First-principles data

WC gives NbC (niobium carbide) (P6̄m2, #187) a DOS near EF (about ±0.2 eV) of 0.830 states/eV per atom and a mean Fermi velocity ⟨vF⟩ of 3.632 10⁵ m/s.
r2SCAN predicts that fluorite-type CoSi₂ (-1% biaxial strain in the (111) plane) has an a-axis lattice constant of 5.292 angstrom, a ρ of 5.159 g/cm³, an average nearest-neighbour interatomic distance of 2.288 angstrom, a shortest Co–neighbor distance in the first coordination shell of 2.288 angstrom, a longest Co–neighbour distance in the first coordination sphere of 2.302 angstrom and a relative change in the (111) interplanar spacing of 0.805 %. Experimentally, unstrained CoSi2 (C1, Fm-3m) has a density of 4.98 g/cm³. Experimentally, unstrained CoSi2 (CaF2 type, Fm-3m) has a = 5.37 Å.